Calculated properties

YNi6Si4 [P-6m2] | r²SCAN | E_f -0.68 eV per atom
In2Ti2O7 [C2/m] | HSE06 | E_f -2.48 eV per atom
Ca3Al3N5 [P-1] | r²SCAN+rVV10 | K0 125 GPa
SiAs4Se8 [F-43m] | HSE06+D3 | computed bandgap energy 1.03 eV
NaTaO3 [R3c] | HSE06 | computed minimum vertical gap between the valence and conduction bands 4.42 eV; vs expt.: NaTaO3 (perovskite, Pnma): band gap = 4.0 eV (approximate)
NiCoO3 [P-1], neutral O monovacancy | r²SCAN+U | total magnetic moment difference (cell with one vacancy minus perfect cell) 2 Bohr magnetons
B19 TiPd [Pmma], (0 0 1) surface plane | r²SCAN (remark: on (001), with the saddle 0.35 eV below the gas) | r2SCAN activation energy for H2O dissociation from the gas phase 0.00 eV
Li3CuFe2O6 [C2/m], (1 1 -2) surface plane | r²SCAN | H2O adsorption energy at a metal or metalloid cation site -0.49 eV | CO adsorption energy at a metal or metalloid cation site -0.24 eV
Hf4AlC2N [P6_3/mmc], (10-12) surface plane | r²SCAN | surface energy per unit area 2.15 J/m^2
ZrTi5N4 [C2/m], Be interstitial defect | r²SCAN | interstitial beryllium binding energy -1.07 eV | volume occupied by a single inserted Be atom 7.9 Å^3 | M_tot(host cell + one Be atom) − M_tot(host cell) 0.00 Bohr magnetons
Rh3CuZn4 [I4/mmm] | r²SCAN | theoretical density 10.04 g/cm³ | decomposition energy ΔEd (compound minus competing phases) -2 meV per atom | E_coh 3.66 eV per atom | electronic DOS g(EF) 0.25 per eV per atom
Cu2C3S3 [P-1] | r²SCAN | E_f 0.03 eV per atom
orthorhombic AgInS2, vanadium dopant on an In site | the study of a defect (r²SCAN, against HSE06's band edges) | defect formation energy at mid-gap under the most favorable growth conditions 0.54 eV
Si2Te [Cmcm] | vdW-DF-cx | computed bandgap energy 0.00 eV
AgCu2AsS4 [I-42m] | r²SCAN, averaged at 300 K, over all directions | average hole effective mass 0.61 m_0
Ti4Al2CN [P-3m1] | r²SCAN | E_f -1.04 eV per atom
Ta2Mn3Ge [P6_3/mmc] | r²SCAN | magnetic moment per atom 0.00 μB per atom
AgCuCdGeSe4 [I-4], H interstitial defect | the study of a defect (r²SCAN, against HSE06's band edges) | defect formation energy at mid-gap under the most favorable growth conditions 1.33 eV
NdIr2B2 [Fddd], (1 1 1) surface plane | RPBE | E_ads(O) from RPBE -1.655 eV | adsorption energy of OOH calculated with the RPBE functional 2.09 eV | RPBE ΔΔE_ads (O − OOH) -3.75 eV
Sc2GeO5 [C2/c], (1 0 0) surface plane | band alignment (HSE06, as a correction to r²SCAN) (remark: about 0.3 eV more on a face of like energy) | minimum carrier injection barrier from InP at the lowest-energy surface in HSE06 2.09 eV
Al15Ge16SbO48 [P312] | r²SCAN | E_f -2.36 eV per atom
BiInO2 [P63/mmc], face: (0 0 1), rich: Bi | r²SCAN+rVV10 | surface formation energy of the most stable termination of the (001) facet at the upper limit of the bismuth chemical potential 0.97 J/m^2 | work function of the most stable (001) termination in the Bi-rich limit 3.49 eV
Ta6Mo [C2/m] | r²SCAN+rVV10 | shear modulus μ 70 GPa | Young's modulus 190 GPa
AgMg2F5 [Cmcm], (041) surface | r²SCAN | surface energy per unit area 0.55 J/m^2